Within r2SCAN+rVV10, Ag2CdGeSe4 (space group Pc) is found to have a density of 5.73 g/cm³, an energy above competing phases of 7 meV/atom and a cohesive energy of 3.17 eV/atom. silver(II) nitrate (space group C2/c, #15) was studied in r2SCAN+D4, where its density equals 3.09 g/cm³ and its energy above competing phases equals 48 meV/atom. Within r2SCAN+rVV10, Tl₄Sb (space group P4/mcc, #124) is found to have a density of 10.20 g/cm³, an energy above competing phases of 72 meV/atom, a cohesive energy of 2.40 eV/atom and a states at Fermi level of 0.58 per eV per atom. MgAl2Si2 (space group P-3m1) was studied in r²SCAN, where its density equals 2.34 g/cm³, its energy above competing phases equals 35 meV/atom and its states at Fermi level equals 0.13 per eV per atom. Sc₄TiN₅ (space group I4/mmm, #139) was studied in r²SCAN, where its density equals 4.52 g/cm³, its energy above competing phases equals 15 meV/atom, its cohesive energy equals 6.60 eV/atom and its states at Fermi level equals 0.15 per eV per atom. CuHgF₄ (space group I4/mcm, #140) was studied in r²SCAN, where its density equals 7.32 g/cm³, its energy above competing phases equals -6 meV/atom and its cohesive energy equals 3.04 eV/atom. GeSiSe₃ (space group C2/m, #12) was studied in rev-vdW-DF2, where its density equals 4.49 g/cm³ and its energy above competing phases equals 48 meV/atom. Zn₂SiS₄ (space group I-42m, #121) was studied in r2SCAN+rVV10, where its density equals 3.36 g/cm³, its energy above competing phases equals -2 meV/atom and its cohesive energy equals 3.79 eV/atom.